Calculated properties

Task: estimate the PBEsol result for TlPbGeO3F in No. 187 (remark: doubtful).
Answer: average electron effective mass 0.82 m0

Q: What does HSE06 give for K2InH5 in No. 123?
A: The heat of formation is -0.06 eV per atom.